Computed values

Zr vacancy on Si-terminated C49 ZrSi2(130), lowest-energy termination, no surface reconstruction by RPBE (remark: not checked against measurements; its lowest form is Si vacancy plus Zr vacancy plus Si adatom; a lower form of the defect may exist; this ideal face wouldn't be stable in equilibrium) => 300 °C effective formation energy referred to the bulk crystal at stoichiometry 0.32 eV
LuSi (Cmcm, no. 63), Si vacancy by r²SCAN (remark: this method missed its lab check on diffusion in compounds) => E_f,eff (300 °C, stoichiometric composition) 2.11 eV
the Sc adatom on Sc-terminated CsCl-type ScAl(111), ideal cut, lowest-energy termination by RPBE (remark: not checked against measurements; this ideal face wouldn't be stable in equilibrium) => 300 °C effective formation energy referred to the bulk crystal at stoichiometry 0.77 eV
atomic Si(ads) on the Si-terminated (001) plane of ThSi2-type LaSi2, lowest-energy termination, no surface reconstruction by GGA-PBEsol (remark: not checked against measurements; this ideal face wouldn't be stable in equilibrium) => 300 °C effective formation energy referred to the bulk crystal at stoichiometry -0.42 eV
Al vacancy on Al-terminated L12 Al3Sc(210), lowest-energy termination, no surface reconstruction by r²SCAN (remark: not checked against measurements; its lowest form is 2 × Al vacancy plus Al adatom; a lower form of the defect may exist; uses lower magnetic states in which it wasn't relaxed; this ideal face wouldn't be stable in equilibrium) => 300 °C effective formation energy referred to the bulk crystal at stoichiometry 0.01 eV
Rh2Si (Pnma, no. 62), Rh vacancy by RPBE (remark: the same calculation in r2SCAN missed its lab check on diffusion in compounds) => E_f,eff (300 °C, stoichiometric composition) 1.33 eV
Ti_ad on Si/Ti-terminated TiSi(001) (FeB prototype), lowest-energy termination, no surface reconstruction by r²SCAN (remark: not checked against measurements; its lowest form is Ti on Si's site plus Si adatom; may include the magnetism of the slab's underside; uses lower magnetic states in which it wasn't relaxed; this ideal face wouldn't be stable in equilibrium) => 300 °C effective formation energy referred to the bulk crystal at stoichiometry 1.50 eV
Pt vacancy in the terminating Pt layer of I4/mmm Pt2Si(101), lowest-energy termination, no surface reconstruction by r²SCAN (remark: not checked against measurements; this ideal face wouldn't be stable in equilibrium) => 300 °C effective formation energy referred to the bulk crystal at stoichiometry -0.16 eV
Si vacancy on the Os/Si-terminated (110) surface of CsCl-type OsSi, ideal, unreconstructed surface by r²SCAN (remark: not checked against measurements; this ideal face wouldn't be stable in equilibrium; uses lower magnetic states in which it wasn't relaxed) => 300 °C effective formation energy referred to the bulk crystal at stoichiometry 2.76 eV
RhSi (P213, no. 198), Si vacancy by r²SCAN (remark: this method missed its lab check on diffusion in compounds) => E_f,eff (300 °C, stoichiometric composition) 1.14 eV
atomic Al(ads) on the Al-terminated (100) plane of CsCl-type RuAl, lowest-energy termination, no surface reconstruction by RPBE (remark: not checked against measurements; uses lower magnetic states in which it wasn't relaxed) => 300 °C effective formation energy referred to the bulk crystal at stoichiometry 1.88 eV
Ru_ad on Al/Ru-terminated Ru2Al3(110) (Os2Al3 prototype), ideal, unreconstructed surface by GGA-PBEsol (remark: not checked against measurements; its lowest form is Ru on Al's site plus Al adatom; this ideal face wouldn't be stable in equilibrium; uses lower magnetic states in which it wasn't relaxed) => 300 °C effective formation energy referred to the bulk crystal at stoichiometry 1.37 eV